Computed values

## triclinic Cs3Mg3Br5Cl4 (space group No. 2)
revTPSS results
remark: doubtful: it includes the strain energy of another functional's geometry
energy of mixing from CsMgCl3 and CsMgBr3 in the R-3m structure: 4.114 meV/atom